Simulation summary

| formula | symmetry | system | theory | remark | result |
|---|---|---|---|---|---|
| cubic Si | Fd-3m, No. 227 | cleavage fracture on a (100) plane decorated with Sb_Si substitutional defects, 1.69 Sb per nm² or 1 per 4 primitive cells of the plane, neutral cell, cut between atomic planes 1.36 Å apart | r²SCAN | - | energy per unit area to pull the two half-crystals rigidly apart by 0.25 Å 0.257 J/m^2; energy per unit area to pull the two half-crystals rigidly apart by 0.45 Å 0.749 J/m^2; energy per unit area to pull the two half-crystals rigidly apart by 0.57 Å 1.115 J/m^2; energy per unit area to pull the two half-crystals rigidly apart by 0.65 Å 1.364 J/m^2; energy per unit area to pull the two half-crystals rigidly apart by 0.9 Å 2.059 J/m^2; energy per unit area to pull the two half-crystals rigidly apart by 1.4 Å 3.035 J/m^2 |
| amorphous In-Ga-Zn oxide (In:Ga:Zn = 1:2:1) | - | Ga atom (bonded to 5 O at 1.89 to 2.11 Å), defect-free, quenched sample 8 | r2SCAN with semicore states | such values missed their lab check; a learned potential made the glass | C_Q(⁷¹Ga) -20.8 MHz |
| cubic Cu | Fm-3m, No. 225 | Mn_Cu–F_Cu defect pair, 108-site supercell, 4.00 Å apart, on lattice sites 3.57 Å apart, sharing no host neighbours | r²SCAN | this method missed its lab check on indium's pairs in Cu and Ag | Eb (positive if bound) -0.024 eV |
| M-phase (P21/c) ZrO2 (001) film with 6 layers of metal ions and vacuum on both sides | - | 2×1 cell, bare, doped with 1 Al for Zr and 1 F for O per 54 Å² cell, dopants in the second cation layer | r2SCAN+rVV10 | this method missed its lab check | dopant segregation energy referenced to the central layers of the film (negative values favour segregation) -0.615 eV per Al |
| GaN | - | (F_N + S_N) complex, net spin 0 μB at charge +3 and 1 μB at charge +2, in a metastable form at charge +3 | HSE06 + one-dimensional multiphonon theory | one charge is never the lowest (negative U); the pair isn't bound at some charges; one vibration describes it poorly; from an extrapolated curve; near or past the s-wave limit, so it only shows fast capture; such values missed their lab check badly, and real capture can be far faster | direct multiphonon-emission cross section for conduction-band electron capture at 300 K, q = +3 1e-11 cm²; direct multiphonon-emission cross section for conduction-band electron capture at 150 K, q = +3 2.4e-11 cm²; direct multiphonon-emission cross section for conduction-band electron capture at 450 K, q = +3 5.8e-12 cm²; electron trapping coefficient at 300 K via direct multiphonon emission, trap charge state +3 prior to capture 0.00027 cm³/s; thermal activation energy of σn near 300 K, electron capture at q = +3 -0.03 eV |
| beta-Ga2O3 | C2/m, No. 12 | (Hf_Ga + Zn_Ga) complex, charge +1, spin 1/2, on the Ga site with 4 O at a mean 1.84 Å and the Ga site with 6 O at a mean 2.00 Å, about C1 symmetry, nucleus: Hf with 6 O at 1.97 to 2.18 Å, part of the defect, 4.7 Å from the atom with the most spin | HSE | the isotropic part lacks core polarization | ¹⁷⁷Hf Fermi contact hyperfine interaction 0.02 MHz; ¹⁷⁷Hf anisotropic hyperfine parameter b (A∥ = a + 2b) 0.08 MHz |
| amorphous InGaZnO4 surface with 6.9 OH groups per nm² | - | band of the O-H stretch of OH bonded to Ga and In (one mode per cell) at the reacting site after the step O-H* + O-SiH2(NHtBu)* → (O)2SiH2* + tBuNH2 (earlier: SiH2(NHtBu)2 binds at O-H and loses NHtBu as tBuNH2), 1.2 nm² cell | r2SCAN+rVV10 | such values missed their lab check in r2SCAN+rVV10; one small patch, and a learned potential made the glass; the product may have lower forms | harm. freq. 3767 1/cm; anharmonic frequency (Morse estimate) 3580 1/cm; ω_harm (D in place of H) 2742 1/cm |
| cyclo-C(CH2)CHCHCHCH adsorption structure on Rh(100) | - | - | RPBE//rev-vdW-DF2 | the same calculation in rev-vdW-DF2 missed its lab check | surface binding energy of the adsorbate, Eb (negative if bound) -2.34 eV; formation energy with CH4(g) and H2(g) as reference states 6.10 eV |
| α-Al2O3 | - | Ni_Al center, charge -1, spin 1, about C3 symmetry, nucleus: Al with 6 O at 1.81 to 1.99 Å, 3.21 Å from the atom with the most spin, mean of 3 alike | PBEsol on HSE06 geometries | - | aluminum-27 nuclear quadrupole coupling eQV_zz/h -3.72 MHz; Voronoi spin population of the atom 0.001 electrons |
| beta-Si3N4 | P63/m | Si on N's site next to interstitial H, on the N site with 3 Si neighbours at a mean 1.74 Å, net spin 1 μB at charge -1 and 0 μB at charge -2, in a metastable form at charge -2 | HSE06 + one-dimensional multiphonon theory | one charge is never the lowest (negative U); the pair isn't bound at some charges; depends on where the coupling is taken; such values missed their lab check badly, and real capture can be far faster | direct multiphonon-emission cross section for conduction-band electron capture at 300 K, q = -1 9.9e-18 cm²; direct multiphonon-emission cross section for conduction-band electron capture at 150 K, q = -1 1.3e-18 cm²; direct multiphonon-emission cross section for conduction-band electron capture at 450 K, q = -1 2.5e-17 cm²; electron trapping coefficient at 300 K via direct multiphonon emission, trap charge state -1 prior to capture 1.4e-10 cm³/s; thermal activation energy of σn near 300 K, electron capture at q = -1 0.07 eV |
| aqueous-phase ligand exchange [Cr(H3SiO4)(H2O)5]²⁺ + H3SiO4⁻ → [Cr(H3SiO4)2(H2O)4]⁺ + H2O | - | ligand, in any protonation state: silicate | LC-ωPBE-D3(BJ)/SMD//B3LYP-D4 with no outer waters | the same calculation in ωB97M-V/SMD missed its lab check; the method's mean absolute error on like measurements is 10.4 log units | log stability constant (log₁₀ K) at 25 °C 18.7 |
| reaction Ni(EtCp)2(g) + Al(CH3)3(g) → NiAl(s) + 2 cyclo[C(CHCH3)CHCHCHCH](g) + 3/2 C2H4(g) + 5/2 H2(g) | - | - | rev-vdW-DF2 | this method missed its lab check, putting depositions too far uphill | ΔE_elec of reaction 1.64 eV; reaction Gibbs energy at 200 °C with all gaseous species at partial pressures of 1 bar -1.21 eV; reaction Gibbs energy at 300 °C with all gaseous species at partial pressures of 1 bar -1.69 eV; reaction Gibbs energy at 400 °C with all gaseous species at partial pressures of 1 bar -2.18 eV |